DFT results

optPBE-vdW predicts that Os4Ga in No. 87 has a density of states within about 0.4 eV of the Fermi level of 1.022 states/eV per atom.